| formula | system | functional | remark | result |
|---|---|---|---|---|
| isolated slab with 5 metal-atom layers built from bulk P21/c HfO₂ in the (111) orientation | with 2 H2O taken up on each face per 49 Å² cell | r2SCAN+rVV10 | not checked against measurements | E_form from bulk monoclinic P21/c and free molecular H₂O at 0 K 156.8 meV per cation |
| isolated slab with 5 metal-atom layers built from bulk antipolar Pbca ZrO₂ in the (211) orientation | indexed on a 10.1 × 5.3 × 5.1 Å cell, with 8 H2O taken up on each face per 91 Å² cell | PBEsol on r2SCAN+rVV10 geometries | not checked against measurements | E_form from bulk monoclinic P21/c and free molecular H₂O at 0 K -63.0 meV per cation; bulk energy of the parent phase with respect to monoclinic P21/c bulk 41.0 meV per cation |
| a free-standing (100) film of 6 cation layers cut from antipolar orthorhombic (Pbca) Hf0.5Zr0.5O2 | indexed on a 10.0 × 5.2 × 5.1 Å cell, Hf and Zr in alternate planes, with 3 H2O taken up on each face per 27 Å² cell | one-shot HSE06 on r2SCAN+rVV10 orbitals and geometries | not checked against measurements | E_form from bulk monoclinic P21/c and free molecular H₂O at 0 K -26.3 meV per cation; bulk energy of the parent phase with respect to monoclinic P21/c bulk 54.8 meV per cation |